Calculated properties

At the DFT-PBEsol level, rhombohedral ordered GeS<sub>0.5</sub>Se<sub>0.5</sub> (space group R-3m) shows a volume of 20 Å³/atom.
At the DFT (r2SCAN) level, triclinic F<sub>6</sub>HHfTl (space group P1) (remark: doubtful) shows an electron effective mass of 0.77 m_e.
At the DFT-PBEsol level, W (space group Im-3m) shows a resistivity at 300 K of 5 μΩ cm. As measured, it has a resistivity of 5.65 μΩ cm (bcc, 293 K).
At the DFT-PBEsol level, YIn2GaO6 (space group P-6m2) shows a lowest optical phonon at the zone centre (negative if imaginary) of -54.81 cm⁻¹, a mean electronic relative permittivity of 4.741 and a long-wavelength refractive index (mean over directions) of 2.177.
At the hybrid DFT (HSE06) level, cubic MgNi<sub>2</sub>Zr (space group Fm-3m) shows a formation energy of -0.3 eV/atom.
According to DFT-PBEsol, tetragonal Nb<sub>2</sub>Pd<sub>3</sub>Ta (space group P4/mmm) has a volume of 16 Å³/atom.
At the DFT (r2SCAN) level, K2MgH3F (space group Immm) (at 3 GPa) shows a volume of 14 Å³/atom.
At the DD-RSH-CAM+SOC level, monoclinic Cl<sub>2</sub>Hg<sub>2</sub>P (space group C2/m) shows a theoretical band gap of 2.9 eV.